Computed values

When the (11-20) surface of HfPd2P2 in P-3m1 (7.8 Å film) is calculated with optB88-vdW (remark: doubtful: it includes the strain energy of another functional's geometry), the surface energy σ is 1.26 J/m2.
When the (10-10) surface of Cs4BeP2 in R-3m (5.2 Å film) is calculated with PET-MAD-S 1.6 (machine-learned potential), the surface energy σ is 0.23 J/m2.